First-principles data

the first transition state in the aqueous cleavage of the Zr-O bond of Zr(OH)2F-OZr(OH)3 (a cluster model of ZrO2) by HF2⁻, 3 further explicit waters, etchant at 1 mol/L, a path on which the metal first binds the new group; at this point: Zr-F forms | B3LYP-D4/C-PCM | Zr-O distance (bond to the leaving group) 2.124 Å | magnitude of the imaginary frequency 120 cm-1 | Zr-F distance (forming bond) 2.994 Å | angle between the forming bond and the bond to the leaving group 81 degrees